Simulation summary

| Formula | Space group | Case | Method | Remark | Result |
|---|---|---|---|---|---|
| Nb4N3 | I4/mmm, no. 139 | vacancy-mediated Mn diffusion, substitutional on the Nb site, paired with V_Nb | DFT (r2SCAN) | this method missed its lab check | activation energy of diffusion at a fixed vacancy concentration 3.40 eV |
| amorphous Ga-Zn oxide (Ga:Zn = 5:1) | - | O atom (neighbours Ga at 1.93 Å (which has 4 O), Ga at 1.95 Å (5 O), Ga at 1.95 Å (3 O), Zn at 2.37 Å (6 O); 2.67 Å from the defect) at an O vacancy (charge 0; the missing O was bonded to 3 Ga; nearest metals Ga at 1.5 Å, Ga at 1.6 Å, Ga at 2.8 Å, Ga at 3.1 Å and Ga at 3.7 Å), 1 eV broadening, energy scale calibrated to ZnO's measured peak | r2SCAN with half a core hole | not checked against measurements; a learned potential made the glass | peak cross-section of the O K-edge absorption (1st of 3 peaks) 1.24 Mb; peak cross-section of the O K-edge absorption (2nd of 3 peaks) 1.06 Mb; peak cross-section of the O K-edge absorption (3rd of 3 peaks) 1.15 Mb |
| titanium | P63/mmc, no. 194 | vacancy-mediated Ni diffusion, substitutional on the Ti site, paired with V_Ti | RPBE on r2SCAN geometries | not checked against measurements | solute-vacancy binding energy (positive if they attract) 0.07 eV |
| non-crystalline In–Ga–Zn oxide with [In]:[Ga]:[Zn] = 3:1:1 | - | O atom (bonded to 1 In and 2 Ga; 3.94 Å from the defect) at an O vacancy holding one H (charge +1; as H on metal; the missing O was bonded to 1 In and 2 Ga; nearest metals Ga at 1.9 Å, Ga at 2.2 Å, In at 2.8 Å, In at 3.4 Å and In at 3.5 Å) | HSE06 on r2SCAN geometries | such values missed their lab check; a learned potential made the glass | quadrupole coupling C_Q of ¹⁷O 4.10 MHz |